DFT-r2SCAN gives CsCuO (cesium copper oxide) (I4/mmm) a formation enthalpy of -1.07 eV/atom.

TASK predicts that Ti3Sn2O10 (titanium tin oxide) (P1) has a computed direct–fundamental bandgap difference (TASK) of 0.00 eV.

DFT-HSE06 gives Mg3V2O8 (magnesium vanadium oxide) (Cmce) a computed band gap E_g of 4.96 eV. When Mg3V2O8 (Cmce) is measured, the optical gap is 3.85 eV (fundamental absorption boundary, optical absorption).

HSE06 with spin-orbit coupling where it matters, averaged at 300 K, over all directions gives Ba4CaTi5O15 (barium calcium titanium oxide) (P4/mmm) an average effective mass of holes with the HSE06 hybrid functional of 2.28 m_0.